Computed values

| crystal | system | functional | remark | result |
|---|---|---|---|---|
| isolated neutral S–Cd atom pair | lowest electronic state found, head-on collision, by centre-of-mass energy | scalar-relativistic ωB97M-V | not checked against measurements | distance of closest approach (at 1000 eV) 0.562 Å; distance of closest approach (at 3000 eV) 0.382 Å |
| isolated neutral P–As atom pair | lowest electronic state found, head-on collision, by centre-of-mass energy | scalar-relativistic LDA | not checked against measurements | distance of closest approach (at 1 eV) 1.535 Å; distance of closest approach (at 3 eV) 1.491 Å; distance of closest approach (at 10 eV) 1.382 Å; distance of closest approach (at 30 eV) 1.207 Å; distance of closest approach (at 100 eV) 0.943 Å; distance of closest approach (at 300 eV) 0.709 Å |
| isolated neutral Ru–Pb atom pair | lowest electronic state found, head-on collision, by centre-of-mass energy | scalar-relativistic Hartree-Fock | not checked against measurements; lacks spin-orbit coupling, which matters here | distance of closest approach (at 1 eV) 2.289 Å; distance of closest approach (at 3 eV) 2.106 Å; distance of closest approach (at 10 eV) 1.845 Å; distance of closest approach (at 30 eV) 1.582 Å; distance of closest approach (at 100 eV) 1.273 Å; distance of closest approach (at 300 eV) 1.004 Å |
| isolated neutral Cl–Ba atom pair | lowest electronic state found, head-on collision, by centre-of-mass energy | scalar-relativistic PBE0 | not checked against measurements | distance of closest approach (at 1000 eV) 0.592 Å; distance of closest approach (at 3000 eV) 0.4014 Å |
| an isolated pair of neutral Sn and Bi atoms | lowest electronic state found, head-on collision, by centre-of-mass energy | scalar-relativistic PBE0 | not checked against measurements; lacks spin-orbit coupling, which matters here | distance of closest approach (at 1 eV) 2.099 Å; distance of closest approach (at 3 eV) 2.003 Å; distance of closest approach (at 10 eV) 1.812 Å; distance of closest approach (at 30 eV) 1.577 Å; distance of closest approach (at 100 eV) 1.294 Å |
| isolated neutral F–Fe atom pair | lowest electronic state found, head-on collision, by centre-of-mass energy | scalar-relativistic PBE0 | not checked against measurements | distance of closest approach (at 1000 eV) 0.3916 Å; distance of closest approach (at 3000 eV) 0.2454 Å |
| isolated neutral Se–Cs atom pair | lowest electronic state found, head-on collision, by centre-of-mass energy | scalar-relativistic CCSD(T) | not checked against measurements | distance of closest approach (at 1 eV) 2.190 Å; distance of closest approach (at 3 eV) 2.062 Å; distance of closest approach (at 10 eV) 1.821 Å; distance of closest approach (at 30 eV) 1.540 Å; distance of closest approach (at 100 eV) 1.221 Å; distance of closest approach (at 300 eV) 0.938 Å |
| isolated neutral In–Te atom pair | lowest electronic state found, head-on collision, by centre-of-mass energy | scalar-relativistic ωB97M-V | not checked against measurements | distance of closest approach (at 1 eV) 2.034 Å; distance of closest approach (at 3 eV) 1.942 Å; distance of closest approach (at 10 eV) 1.758 Å; distance of closest approach (at 30 eV) 1.524 Å; distance of closest approach (at 100 eV) 1.242 Å; distance of closest approach (at 300 eV) 0.996 Å |
| isolated neutral Kr–Pd atom pair | lowest electronic state found, head-on collision, by centre-of-mass energy | scalar-relativistic ωB97M-V | not checked against measurements | distance of closest approach (at 1 eV) 2.080 Å; distance of closest approach (at 3 eV) 1.895 Å; distance of closest approach (at 10 eV) 1.653 Å; distance of closest approach (at 30 eV) 1.409 Å; distance of closest approach (at 100 eV) 1.136 Å; distance of closest approach (at 300 eV) 0.905 Å |
| isolated neutral Zn–Hg atom pair | lowest electronic state found, head-on collision, by centre-of-mass energy | scalar-relativistic PBE0 | not checked against measurements | distance of closest approach (at 1000 eV) 0.671 Å; distance of closest approach (at 3000 eV) 0.495 Å |
| isolated neutral Mn–Cs atom pair | lowest electronic state found, head-on collision, by centre-of-mass energy | scalar-relativistic ωB97M-V | not checked against measurements | distance of closest approach (at 1000 eV) 0.621 Å; distance of closest approach (at 3000 eV) 0.4449 Å |
| isolated neutral N–Ca atom pair | lowest electronic state found, head-on collision, by centre-of-mass energy | scalar-relativistic CCSD(T) | not checked against measurements; the basis may hold a barely bound electron too tightly | distance of closest approach (at 300 eV) 0.545 Å |
| an isolated pair of neutral Si and Tc atoms | lowest electronic state found, head-on collision, by centre-of-mass energy | scalar-relativistic PBE0 | not checked against measurements | distance of closest approach (at 1000 eV) 0.522 Å; distance of closest approach (at 3000 eV) 0.3517 Å |
| an isolated pair of neutral Li and Cr atoms | lowest electronic state found, head-on collision, by centre-of-mass energy | scalar-relativistic LDA | not checked against measurements | distance of closest approach (at 1000 eV) 0.2568 Å; distance of closest approach (at 3000 eV) 0.1442 Å |
| isolated neutral Be–Pb atom pair | lowest electronic state found, head-on collision, by centre-of-mass energy | scalar-relativistic CCSD(T) | not checked against measurements | distance of closest approach (at 300 eV) 0.623 Å; distance of closest approach (at 1000 eV) 0.4068 Å |
| single gas-phase pair of neutral Ta atoms | lowest electronic state found, head-on collision, by centre-of-mass energy | scalar-relativistic LDA | not checked against measurements; lacks spin-orbit coupling, which matters here | distance of closest approach (at 1 eV) 1.681 Å; distance of closest approach (at 3 eV) 1.640 Å; distance of closest approach (at 10 eV) 1.537 Å; distance of closest approach (at 30 eV) 1.385 Å; distance of closest approach (at 100 eV) 1.174 Å |
| isolated neutral Li–Sr atom pair | lowest electronic state found, head-on collision, by centre-of-mass energy | scalar-relativistic LDA | not checked against measurements | distance of closest approach (at 1000 eV) 0.3019 Å; distance of closest approach (at 3000 eV) 0.1743 Å |
| isolated neutral C–Tc atom pair | lowest electronic state found, head-on collision, by centre-of-mass energy | scalar-relativistic CCSD(T) | not checked against measurements | distance of closest approach (at 1 eV) 1.266 Å; distance of closest approach (at 3 eV) 1.228 Å; distance of closest approach (at 10 eV) 1.135 Å; distance of closest approach (at 30 eV) 0.995 Å; distance of closest approach (at 100 eV) 0.803 Å; distance of closest approach (at 300 eV) 0.606 Å |
| an isolated pair of neutral Li and Cl atoms | lowest electronic state found, head-on collision, by centre-of-mass energy | scalar-relativistic Hartree-Fock | not checked against measurements | distance of closest approach (at 1 eV) 1.405 Å; distance of closest approach (at 3 eV) 1.329 Å; distance of closest approach (at 10 eV) 1.161 Å; distance of closest approach (at 30 eV) 0.909 Å; distance of closest approach (at 100 eV) 0.599 Å; distance of closest approach (at 300 eV) 0.4048 Å |
| isolated neutral Cl–Tl atom pair | lowest electronic state found, head-on collision, by centre-of-mass energy | scalar-relativistic r2SCAN | not checked against measurements | distance of closest approach (at 300 eV) 0.858 Å; distance of closest approach (at 1000 eV) 0.620 Å; distance of closest approach (at 3000 eV) 0.4332 Å |
| isolated neutral Si–Ag atom pair | lowest electronic state found, head-on collision, by centre-of-mass energy | scalar-relativistic CCSD(T) | not checked against measurements; less sure, as one determinant describes the pair poorly | distance of closest approach (at 300 eV) 0.779 Å |
| isolated neutral Sc–Kr atom pair | lowest electronic state found, head-on collision, by centre-of-mass energy | scalar-relativistic PBE0 | not checked against measurements | distance of closest approach (at 1 eV) 2.389 Å; distance of closest approach (at 3 eV) 2.057 Å; distance of closest approach (at 10 eV) 1.718 Å; distance of closest approach (at 30 eV) 1.408 Å; distance of closest approach (at 100 eV) 1.077 Å; distance of closest approach (at 300 eV) 0.808 Å |
| an isolated pair of neutral Co and Te atoms | lowest electronic state found, head-on collision, by centre-of-mass energy | scalar-relativistic r2SCAN | not checked against measurements | distance of closest approach (at 300 eV) 0.863 Å; distance of closest approach (at 1000 eV) 0.621 Å; distance of closest approach (at 3000 eV) 0.4478 Å |
| an isolated pair of neutral F and Hf atoms | lowest electronic state found, head-on collision, by centre-of-mass energy | scalar-relativistic ωB97M-V | not checked against measurements | distance of closest approach (at 300 eV) 0.690 Å; distance of closest approach (at 1000 eV) 0.4904 Å; distance of closest approach (at 3000 eV) 0.3354 Å |